- TiO(OH)2 (titanium(IV) oxyhydroxide) (#44): r2SCAN+rVV10 computed Eg (direct) 2.74 eV
- intermetallic SrCu (#194), wavelength: 555, thickness: 10: PBEsol, from the optical spectrum intraband plasma frequency 3.76 eV
- RbGeCl3 (rubidium germanium trichloride) (#160): r2SCAN ρ 2.75 g/cm3, E_hull (compound itself excluded from the hull) 35 meV atom⁻¹, cohesive energy 3.18 eV/atom
- SbCl4F (#82): an independent-particle absorption spectrum (r2SCAN+rVV10, shifted to HSE06's gap) double refraction for 589 nm light 0.129, real part of the complex refractive index at 589 nm 1.82, computed offset of the absorption edge above Eg 0.23 eV